DFT results

Sr4GaRuO8 (space group Cmmm) | r2SCAN | Ru–O nearest-neighbor distance 1.93 Å | Ga–O nearest-neighbor distance 1.96 Å | Sr–O nearest-neighbor distance 2.45 Å
BaLaCuSe2S (space group Cmcm) | r2SCAN+rVV10 | Cu–Se nearest-neighbor distance 2.46 Å | Cu–S nearest-neighbor distance 2.48 Å | La–S nearest-neighbor distance 2.84 Å | Ba–S nearest-neighbor distance 3.18 Å